{"formula": "CoSeBr", "sg": "C2/m", "case": "2D slab, 1 monolayer", "xc": "DFT (LDA)", "remark": "doubtful: it includes the strain energy of another functional's geometry", "energy of formation [eV/atom]": -0.44}
{"formula": "SnSiO4", "sg": "P63mc", "xc": "EV93", "mean electron mass [m_e]": 0.50}
{"formula": "Fe2P2O7 (iron(II) diphosphate)", "sg": "C2/m", "case": "Si-for-P substitution (Si_P), 1/6 substitution", "xc": "DFT-PBEsol", "net spin moment of the cell [μB]": 25, "largest spin moment on one atom [μB]": 3.581}
{"formula": "Sn2CuNiPd4", "sg": "Pmmm", "xc": "SevenNet-l3i5 (machine-learned potential)", "bulk modulus [GPa]": 134}
{"formula": "VTi2Si3 (010)", "sg": "Amm2", "case": "thickness t = 3.7 Å", "xc": "DFT-r2SCAN", "remark": "doubtful", "density of states within about 0.2 eV of the Fermi level [states/eV per atom]": 0.523, "spin polarisation near the Fermi level [%]": -20.60, "largest spin moment on one atom [μB]": 1.509}
{"formula": "Al6AsN5", "sg": "P31m", "xc": "SG4", "onset of strong absorption (10 per μm) [eV]": 3.719, "reflectance at 589 nm [%]": 20.86, "refractive index at 589 nm": 2.682, "extinction coefficient at 589 nm": 0.000, "refractive index at 193 nm": 2.778, "extinction coefficient at 193 nm": 1.753}
{"formula": "SnCa2S4", "sg": "Pbam", "case": "neutral Sn vacancy defect (v_Sn), 28-site supercell, all Δμ = 0 relative to the elemental phases", "xc": "DFT-r2SCAN", "defect formation energy [eV]": 6.50}
{"formula": "BaRu2O6", "sg": "Pbam", "case": "(100) surface, 12.0 Å film", "xc": "optB86b-vdW", "remark": "doubtful: it includes the strain energy of another functional's geometry", "surface energy [J/m2]": 1.00}
{"formula": "BiTi", "sg": "P4/nmm", "xc": "rev-vdW-DF2", "volume [Å³/atom]": 24.3}
{"formula": "CoIrFe4Ge2", "sg": "P-4m2", "case": "As-for-Ge substitution (As_Ge), 1/8 substitution", "xc": "PET-OMat-S (machine-learned potential)", "substitution energy [eV]": 0.54}
{"formula": "Au3Ag2Bi3", "sg": "P63/mcm", "case": "Cd substituting for Ag, 1 in 8", "xc": "DFT-r2SCAN", "substitution energy [eV]": -0.21}
{"formula": "Y4AlCl5", "sg": "P-1", "case": "neutral Y vacancy (next to 2 Al and 4 Cl), 30-atom cell, from the pure elements", "xc": "DFT-HSE06", "remark": "doubtful: it includes the strain energy of another functional's geometry", "defect formation energy [eV]": 0.67}
{"formula": "BiSnAg (100)", "sg": "I4mm", "case": "thickness t = 8.4 Å", "xc": "DFT-PBEsol", "mean distance to the nearest neighbour [Å]": 2.899, "distance between the film's outermost nuclei [Å]": 6.599, "shortest distance between two atoms [Å]": 2.779}
{"formula": "Sc5In3N8", "sg": "P2/m", "xc": "HSEsol", "theoretical widest gap near the Fermi level [eV]": 1.920, "theoretical gap between filled and empty levels [eV]": 1.920}
{"formula": "GaPd2Sr", "sg": "R-3m", "case": "neutral Ga vacancy defect (v_Ga) (site 1 of 2), 48-atom supercell", "xc": "DFT-r2SCAN", "density of states within about 0.4 eV of the Fermi level [states/eV per atom]": 0.389}
{"formula": "Pb5S3SeTe", "sg": "Imm2", "case": "neutral S vacancy (site 3 of 3), 30-atom cell, from the pure elements", "xc": "MACE-MPA-0 (machine-learned potential)", "defect formation energy [eV]": 1.94}